single gas-phase pair of neutral Ge and Y atoms, lowest state found, referenced to the free atoms
functional: scalar-relativistic PBE0
remark: not checked against measurements
interaction potential at an internuclear distance of 0.3 Å: 8004.4 eV
interaction potential at an internuclear distance of 0.35 Å: 5399.4 eV
interaction potential at an internuclear distance of 0.4 Å: 3751.3 eV
interaction potential at an internuclear distance of 0.45 Å: 2674.5 eV
interaction potential at an internuclear distance of 0.5 Å: 1972.5 eV
interaction potential at an internuclear distance of 0.6 Å: 1086.4 eV

amorphous ZrO2, one Ne atom, at one cell's bottleneck, in a ring of 4 Zr and 4 O atoms, centred 1.53 Å from the nearest atom of the undisturbed glass, closest contact Ne to O 2.11 Å
functional: PBE0-D3(BJ) on r²SCAN+rVV10 geometries
remark: not checked against measurements; a learned potential made the glass
activation energy of permeability (peak of the lowest-barrier path across the glass, gas-phase reference): 3.08 eV
migration barrier from the lowest-energy site to the highest saddle point on the most favorable path through the glass: 2.28 eV

monoclinic HfO2 [P2_1/c], manganese-for-hafnium substitution (Mn_Hf), charge -1, spin 2, about C1 symmetry, nucleus: Mn with 6 O at 1.88 to 2.26 Å, part of the defect and with the most spin
functional: PBEsol on HSE06 geometries
remark: not checked against measurements
⁵⁵Mn NQCC (eQV_zz/h): -48.0 MHz

amorphous 2:1:2 indium-gallium-zinc oxide, In atom (neighbours O at 2.13, 2.13, 2.16, 2.21, 2.21 and 2.42 Å; nearest metal In at 3.16 Å; 4.59 Å from the defect) at an O vacancy (charge +1; the missing O was bonded to 1 In, 1 Ga and 1 Zn; nearest metals Zn at 1.8 Å, In at 1.9 Å, Ga at 2.4 Å, Zn at 3.0 Å and In at 3.3 Å)
functional: HSE06 on r²SCAN geometries
remark: a learned potential made the glass; this form is never the stable one in HSE06
s contribution to the local spin moment in the PAW sphere: 0.003 electrons
atomic p spin population (PAW sphere): 0.001 electrons
on-site d spin population (PAW sphere): 0.001 electrons

the gas-phase protolysis MoOCl4 + N2H4 → MoO(NH2NH)Cl3 + HCl
functional: r²SCAN-D4//ωB97X-D3(BJ)
remark: the same calculation in ωB97M-V missed its lab check on transition metals' reaction enthalpies
enthalpy of reaction at 298 K: -47.6 kJ mol⁻¹

polar orthorhombic (Pca21) Hf0.5Zr0.5O2 with Sr on 3.12% of the cation sites and compensating vacancies on 1.56% of the O sites, (001) film at -1% biaxial strain, one quasi-random Zr16Hf15SrO63 cell, single domain, axis 1 the long one and 3 along the polarization as counted from fluorite
functional: r²SCAN+rVV10
remark: not checked against measurements
effective piezoelectric coefficient d33,f of a clamped film along the film normal: -3.20 pm/V

missing oxygen atom in amorphous In-Zn oxide with an In-to-Zn atomic ratio of 1:1, 162-atom supercell, sample 5, E_F at the CBM, referenced to ½O2
functional: HSE06
remark: a learned potential made the glass; not checked against measurements
formation energy of the most favorable site in the 0 charge state: 2.53 eV

P42/nmc tetragonal Hf0.5Zr0.5O2 containing 25% cerium on the metal sites, fully relaxed, single Hf12Zr12Ce8O64 SQS
functional: r²SCAN+rVV10
remark: not checked against measurements; the tetragonal cell is distorted, and is tetragonal only on average
arithmetic mean of the Voigt and Reuss bulk moduli: 119 GPa
G_VRH: 46 GPa